Simulation summary

1. an adlayer of NH2 on Al-terminated Al3Ti(110), 1.4 nm² cell: rev-vdW-DF2 work function (0.7 per nm²) 3.96 eV, mean Bader charge per adsorbate (0.7 per nm²) -0.90 e, work function (2.9 per nm²) 3.11 eV, mean Bader charge per adsorbate (2.9 per nm²) -0.92 e, work function (4.3 per nm²) 2.65 eV, mean Bader charge per adsorbate (4.3 per nm²) -0.94 e
2. O adlayer on the Cu(111) surface, in-plane cell area 0.9 nm²: rev-vdW-DF2 (remark: the surface itself rearranges; at best metastable in rev-vdW-DF2; may be far too high, as forms that rebuild the surface were set aside) work function (10.0 per nm²) 5.99 eV, mean Bader charge per adsorbate (10.0 per nm²) -0.96 e, work function (13.3 per nm²) 7.44 eV, mean Bader charge per adsorbate (13.3 per nm²) -0.75 e
3. Si adlayer on the Pt(111) surface, in-plane cell area 1.29 nm²: rev-vdW-DF2 work function (0.8 per nm²) 5.72 eV, mean Bader charge per adsorbate (0.8 per nm²) 1.17 e, work function (2.3 per nm²) 5.37 eV, mean Bader charge per adsorbate (2.3 per nm²) 1.14 e, work function (4.7 per nm²) 5.08 eV, mean Bader charge per adsorbate (4.7 per nm²) 1.10 e
4. (2×1) O/Mo(110) surface (1/2 ML O in 3-fold hollows) with an additional 14.3 adsorbed Cl per nm², surface area of 1.12 nm² per cell: r2SCAN+rVV10 (remark: a rebuilt layer, which a real surface needn't reach; this method missed its lab check on level shifts) work function 5.72 eV, change in work function from the unmodified surface 0.55 eV
5. aluminum (110) surface, bare before adsorption, with 26.7 × 10¹⁴ O atoms/cm² adsorbed, surface area of 0.90 nm² per cell: RPBE//r2SCAN+rVV10 (remark: a rebuilt layer, which a real surface needn't reach; r2SCAN+rVV10 missed its lab check on level shifts) work function 4.43 eV, change in work function from the unmodified surface 0.40 eV
6. C2H4* on Si-terminated IrSi(011) (axis setting b < a < c), in-plane cell area 1.57 nm²: rev-vdW-DF2 (remark: at best metastable in rev-vdW-DF2; a forced packing, past saturation) work function (7.0 per nm²) 4.03 eV, mean Bader charge per adsorbate (7.0 per nm²) -0.62 e
7. scandium trialuminide (Al3Sc) [Pm-3m], freestanding 0.72 nm thick membrane with (110) surface orientation, made, 5 atomic planes, Al termination on each side, ordered Cl adsorption on the top surface at 4.2 atoms nm⁻²: PBEsol on rescaled r2SCAN geometries (remark: this method missed its lab check on elements' work functions) work function (mean of the top and bottom faces) 4.21 eV
8. Ag [Fm-3m], free-standing 0.47 nm thick (111) film, 2 atomic layers: RPBE on rescaled r2SCAN geometries (remark: this method missed its lab check on elements' work functions) work function 4.40 eV
9. AlF/W(110), in-plane cell area 1.14 nm²: rev-vdW-DF2 work function (0.9 per nm²) 5.51 eV, mean Bader charge per adsorbate (0.9 per nm²) 0.55 e, work function (7.0 per nm²) 4.82 eV, mean Bader charge per adsorbate (7.0 per nm²) 0.58 e, work function (8.8 per nm²) 5.47 eV, mean Bader charge per adsorbate (8.8 per nm²) 0.62 e
10. CoSi2 [Fm-3m], free-standing 3.07 nm thick (111) film, 30 atomic layers, both faces Si-terminated and cut 0.77 Å above the next Co layer, with 8.2 N atoms/nm² adsorbed in an ordered layer on the top face: RPBE on rescaled r2SCAN geometries (remark: this method missed its lab check on elements' work functions) work function (mean of the top and bottom faces) 5.22 eV
11. pseudomorphic Cu on Mo(100), 2 monolayers: r2SCAN+rVV10 (remark: the slab's magnetism may be an artefact) work function 3.78 eV, shortest distance from the first layer to substrate Mo 2.67 Å, Bader charge per atom of the first layer -0.24 e, magnitude of the top layer's Hirshfeld spin moment per atom 0.00 μB, top layer's d-band centre relative to the Fermi level -2.41 eV
12. pseudomorphic Ti on Nb(110), 1 monolayer: r2SCAN+rVV10 work function 4.00 eV, shortest distance from the first layer to substrate Nb 2.74 Å, Bader charge per atom of the first layer 0.32 e, magnitude of the top layer's Hirshfeld spin moment per atom 1.60 μB, top layer's d-band centre relative to the Fermi level 1.42 eV